| compound | case | functional | remark | result |
|---|---|---|---|---|
| amorphous TiO2 with 4.1 OH per nm², carrying the product of Ru(acac)2(CO)2 → Ru(acac)2(CO)* + CO | reaction Ru(acac)2(CO)* + H2 → RuH(acac)(CO)* + Hacac, 1.46 nm² cell | r²SCAN+rVV10 | one patch of a glass that a learned potential made | longer of the two scissile Ru–O bond lengths in the TS geometry 3.03 Å; lower bound on the imaginary frequency of the transition state 431 cm-1; ΔZPE‡ relative to the separated reactants 0.13 eV |
| hydroxylated hexagonal La2O3(0001), with 10.0 OH per nm² | reaction Ru(dmbd)(CO)3 → Ru(dmbd)(CO)2* + CO (Ru(dmbd)(CO)3 = tricarbonyl(2,3-dimethylbutadiene)ruthenium), 1.20 nm² cell | r²SCAN+rVV10 | the slab has a lower form; the surface has many forms, and lower ones may exist | dTS(Ru–O) of the bond formed in the reaction 2.81 Å; dTS(Ru–C) of the bond cleaved in the reaction 2.29 Å; lower bound on the imaginary frequency of the transition state 158 cm-1 |
| adsorbate-free amorphous HfO2 | reaction Ru(EtCp)2 → Ru(EtCp)* + EtCp* (Ru(EtCp)2 = bis(ethylcyclopentadienyl)ruthenium), 1.19 nm² cell | r²SCAN+rVV10 | one patch of a glass that a learned potential made | dTS(Ru–O) of the bond formed in the reaction 3.02 Å; dTS(C–Hf) of the bond formed in the reaction 2.63 Å; Ru-C interatomic distance at the TS geometry (min. of 5 bonds broken in the reaction) 2.18 Å; longest of the 5 scissile Ru–C bond lengths in the TS geometry 3.34 Å; lower bound on the imaginary frequency of the transition state 97 cm-1; ΔZPE‡ relative to the separated reactants -0.05 eV |